bare (1$\bar{1}$02) surface of α-Al$_2$O$_3$, surface Al atom (bonded to 5 O, and to Cl of the adsorbate; 0.1 Å below the adsorbate-free surface's top heavy atom) beside reacted HCl (split into Cl (on Al) and H (on O)), coverage 0.82 × 10¹⁴ cm⁻² by r²SCAN+rVV10 (remark: other products may be lower) → shortest Al-O bond distance 1.78 Å, maximum Al–O bond length 2.19 Å, Al(surface)-Cl(adsorbate) bond distance 2.23 Å